Computed values

SevenNet-0 (machine-learned potential) gives Y2ScBiS6 in C2/m a V/N of 22.8 Å^3/atom.

GGA-PBEsol gives orthorhombic SnGeSe2 in Pmmm, #47 a V/N of 23.9 Å^3/atom.

SevenNet-l3i5 (machine-learned potential) gives rhombohedral Cd2STe in R3m, #160 (R3m order with 25% unlike pairs) a V/N of 31.0 Å^3/atom.

vdW-DF2 predicts that monoclinic C4H6Te4 in P21/c, #14 has a V/N of 17.6 Å^3/atom.

GGA-PBEsol predicts that YAgPb in P63/mmc has a V/N of 23.8 Å^3/atom.

r²SCAN-L predicts that orthorhombic NiPt2Ta in Pmmn, #59 has a V/N of 14.8 Å^3/atom.

r²SCAN predicts that hexagonal Cu6PtCo in P-6m2, #187 has a V/N of 12.1 Å^3/atom.

r²SCAN predicts that rhombohedral Hg2SnMg2S5 in R3m, #160 (at 12 GPa) has a V/N of 18.0 Å^3/atom.